Simulation summary

When an interstitial Zn atom (Zn<sub>i</sub>) in Cu<sub>7</sub>Ge [Fm-3m] is calculated with r2SCAN (remark: with one Cu atom pushed out of its site), the effective volume of one added zinc atom is 24.9 Å3.

We ran r2SCAN on an interstitial Zn atom (Zn<sub>i</sub>) in TaAgO<sub>3</sub> [R-3c] and found that its effective volume of one added zinc atom is 15.8 Å3 and its change in total magnetic moment of the cell on adding one Zn atom is 0.00 Bohr magnetons.